Lu4Ba3O9 [R32] by SevenNet-l3i5 (machine-learned potential) → C44 43.08 GPa, Poisson's ratio νH in the Hill approximation 0.277, polycrystalline longitudinal sound velocity 4.784 km s⁻¹, transverse sound velocity vt of the polycrystalline aggregate 2.657 km s⁻¹, θD from elastic constants 346.7 K
Hf5TiRh4 [P4/mmm] by PET-OMat-S (machine-learned potential) → C44 55.46 GPa, Poisson's ratio νH in the Hill approximation 0.409, polycrystalline longitudinal sound velocity 3.933 km s⁻¹, transverse sound velocity vt of the polycrystalline aggregate 1.543 km s⁻¹, θD from elastic constants 199.2 K
NaAgGaBO4 [I-4] by MACE-MPA-0 (machine-learned potential) → C44 63.66 GPa, Γ-point frequency of the computational cell's topmost phonon branch 815.5 cm-1, ΔE_mix vs. I-4 Ag2GaBO4 and I-4 Na2GaBO4 -10.15 meV per atom, Poisson's ratio νH in the Hill approximation 0.318, polycrystalline longitudinal sound velocity 5.782 km s⁻¹, transverse sound velocity vt of the polycrystalline aggregate 2.985 km s⁻¹
RbK5AsBi [P-6m2] by MACE-MPA-0 (machine-learned potential) → C44 4.60 GPa, Γ-point frequency of the computational cell's topmost phonon branch 132.1 cm-1, ΔE_mix vs. P-6m2 K6AsBi and P-6m2 Rb6AsBi 19.86 meV per atom, Poisson's ratio νH in the Hill approximation 0.315, polycrystalline longitudinal sound velocity 2.585 km s⁻¹, transverse sound velocity vt of the polycrystalline aggregate 1.343 km s⁻¹
PtCo3Sc2 [R-3m] by MACE-MPA-0 (machine-learned potential) → C44 60.04 GPa, Poisson's ratio νH in the Hill approximation 0.333
Fe4Pt5Pd [P4/mmm] by EAM (force field) → C44 87.30 GPa, Poisson's ratio νH in the Hill approximation 0.381
Co3Fe [P-3m1] by MEAM (force field) → C44 63.80 GPa, Poisson's ratio νH in the Hill approximation 0.328, polycrystalline longitudinal sound velocity 5.871 km s⁻¹, transverse sound velocity vt of the polycrystalline aggregate 2.968 km s⁻¹, θD from elastic constants 442.5 K
Zn9Zr2Y [R-3m] by MACE-MPA-0 (machine-learned potential) → C44 50.67 GPa, Poisson's ratio νH in the Hill approximation 0.258, polycrystalline longitudinal sound velocity 4.524 km s⁻¹, transverse sound velocity vt of the polycrystalline aggregate 2.583 km s⁻¹, θD from elastic constants 332.8 K
InAgMg2Se4 [I-42m] by PET-MAD-S 1.6 (machine-learned potential) → C44 22.06 GPa, Poisson's ratio νH in the Hill approximation 0.355, polycrystalline longitudinal sound velocity 3.868 km s⁻¹, transverse sound velocity vt of the polycrystalline aggregate 1.832 km s⁻¹, θD from elastic constants 204.3 K
AlCs2HF4 [P4/mmm] by HSE → C44 15.95 GPa, ΔE_mix vs. P4/mmm Cs2AlF5 and P4/mmm Cs2AlH5 25.00 meV per atom, Poisson's ratio νH in the Hill approximation 0.254, polycrystalline longitudinal sound velocity 3.429 km s⁻¹, transverse sound velocity vt of the polycrystalline aggregate 1.968 km s⁻¹, θD from elastic constants 235.8 K
β-cristobalite SiO2 [I-42d] by HSE → C44 23.53 GPa, polycrystalline longitudinal sound velocity 5.672 km s⁻¹, transverse sound velocity vt of the polycrystalline aggregate 3.886 km s⁻¹, θD from elastic constants 505.6 K [expt.: SiO2 (amorphous, fused quartz): longitudinal speed of sound = 5.94 km/s (298 K, Brillouin scattering); SiO2 (amorphous, fused silica): transverse speed of sound = 3763 m/s; SiO2 (α, P3121): Debye temperature = 572 K (calorimetric, from low-temperature specific heat)]
ordered In0.75Ga0.25Te [R-3m] by PET-MAD-S 1.6 (machine-learned potential) → C44 21.19 GPa, Poisson's ratio νH in the Hill approximation 0.300, polycrystalline longitudinal sound velocity 3.088 km s⁻¹, transverse sound velocity vt of the polycrystalline aggregate 1.651 km s⁻¹, θD from elastic constants 178.6 K